Simulation summary

Hg2CdSTe2 [Cm] | HSE06 | computed electronic band gap 0.36 eV
MnB2 [P6_3/mmc, no. 194] | PBEsol | density of states within about 0.4 eV of the Fermi energy 0.537 states/eV per atom | spin polarisation near the Fermi level 30.01 % | maximum local spin moment 0.594 Bohr magnetons [measured: MnB2 (P6/mmm): ordered moment 2.6 μB (for Mn, 77 K)]
Rb4SeTe [R-3m, no. 166], -1.2% biaxial strain in the (11-20) plane | PET-OMat-S+D3(BJ) (machine-learned potential) | mean atomic volume 45.8 Å³ per atom
PdSrO3 [P6_3mc, no. 186] | LAK (remark: doubtful: it includes the strain energy of another functional's geometry) | E_f -1.65 eV/atom
GaInS2 [Pmn2_1, no. 31] | LDA | incompressibility 43 GPa
Ga4Ti2Lu [I4/mmm, no. 139] | WC | density of states within about 0.4 eV of the Fermi energy 0.793 states/eV per atom
Pt2SeS [Fmmm, no. 69], -2.25% uniaxial strain along [100], other dimensions held | HSE06 | computed direct gap E_g,dir 1.461 eV | elastic strain energy 6.336 meV atom⁻¹ | σ (uniaxial, tension positive) -4.554 GPa
Al2NP [P-4m2, no. 115] | r2SCAN+D3(BJ) (remark: without LO-TO splitting) | highest phonon wavenumber at q = 0 (without LO–TO splitting) 628 cm-1
WMo5Nb4Ta2 [I4/mmm, no. 139] | r²SCAN | E_f -0.14 eV/atom
PdAuCa2 [P4/mmm, no. 123] | r²SCAN | density of states within about 0.2 eV of the Fermi energy 0.440 states/eV per atom | mean Fermi speed 6.883 10⁵ m/s | isotropic shear modulus μ (Hill approximation) 25.82 GPa | isotropic Young's modulus in the Voigt–Reuss–Hill (VRH) scheme 67.45 GPa | C11 92.68 GPa | C12 37.53 GPa
CdSb2 [Pna2_1, no. 33] | EV93 | computed electronic band gap 0.90 eV
MoPt2-type CrNi2 [Immm] | PBEsol | E_f -0.05 eV/atom